{"compound": "Mn2Ga4O9", "space_group": "No. 15", "method": "r2SCAN+U", "ΔH_f [eV per atom]": -2.07}